Simulation summary

| crystal | symmetry | case | functional | result |
|---|---|---|---|---|
| Zn2TiHf | Fm-3m, No. 225 | mercury substituting for zinc, 1 of 16 replaced | SCAN+rVV10 | density of states within about 0.4 eV of the Fermi level 0.581 states/eV per atom |
| Ga2RuCa(11-20) surface | R-3m, No. 166 | 6.3 Å thick layer | r2SCAN | work function 3.9 eV |